BaPt2Zn2 (I4/mmm), point defect Pt_i[0], supercell of 25 atoms by hybrid DFT (HSE06) → DOS near E_F (about ±0.4 eV) 0.273 states/eV per atom
rhombohedral antimony, point defect Fe_Sb, site fraction 1/32 by r2SCAN+rVV10 → DOS near E_F (about ±0.4 eV) 0.311 states/eV per atom
Ti4AlC3 (P6_3/mmc) by DFT-PBEsol → DOS near E_F (about ±0.4 eV) 0.285 states/eV per atom
Mg15Mn (P-6m2), point defect V_Mg[0] (site 5 of 5), supercell of 48 atoms by DFT-PBEsol → DOS near E_F (about ±0.4 eV) 0.460 states/eV per atom, near-E_F spin polarization -19.72 %, highest spin magnetic moment among all atomic sites 3.910 μB
Sr2AuGa4Ge3 (P-4m2), point defect Cd_Au, site fraction 1/4 by hybrid DFT (HSE06) → DOS near E_F (about ±0.4 eV) 0.269 states/eV per atom
Hf3VN4 (R-3m), Nb substituting for Hf (site 1 of 3), 5.56% Nb by r2SCAN+D3(BJ) → DOS near E_F (about ±0.4 eV) 0.398 states/eV per atom
Ca2Ni3AlSi4 (P-4m2), point defect Sn_Al, site fraction 1/4 by DFT-PBEsol → DOS near E_F (about ±0.4 eV) 0.397 states/eV per atom
MgNiAu6 (P4/mmm), point defect Co_Ni, site fraction 1/4 by DFT (r2SCAN) → DOS near E_F (about ±0.4 eV) 0.429 states/eV per atom, near-E_F spin polarization -19.06 %, total spin moment per cell 2.675 μB, highest spin magnetic moment among all atomic sites 2.094 μB
Sc12In3Sn (P4/mmm), Mg substituting for In (site 1 of 2), 1 in 6 by r2SCAN+SOC → DOS near E_F (about ±0.4 eV) 1.443 states/eV per atom
Nb5Cu4Si4 (I4/m) by vdW-DF-C09 → DOS near E_F (about ±0.4 eV) 0.343 states/eV per atom
VMoO5 (vanadyl molybdate) (Cm), point defect N_O (next to 1 Mo), site fraction 1/20 by hybrid DFT (HSE06) → DOS near E_F (about ±0.4 eV) 0.135 states/eV per atom
Hf2S (dihafnium sulfide) (P6_3/mmc), point defect Pd_Hf, 3.57% Pd substitution by rev-vdW-DF2 → DOS near E_F (about ±0.4 eV) 0.428 states/eV per atom
TiB2 (titanium diboride) (P-3m1) by DFT (LDA) → DOS near E_F (about ±0.4 eV) 0.138 states/eV per atom
Ca3MgIn12 (P4/mmm), point defect He_i[0], supercell of 32 atoms by DFT-PBEsol → DOS near E_F (about ±0.4 eV) 0.443 states/eV per atom
Ba2CuGa3Al4 (C222), point defect Si_Ga (5-fold site), site fraction 1/9 by r2SCAN+SOC → DOS near E_F (about ±0.4 eV) 0.325 states/eV per atom
La5Ir2Sn (Fmmm), Al substituting for Sn, 1 in 4 by vdW-DF-cx → DOS near E_F (about ±0.4 eV) 0.976 states/eV per atom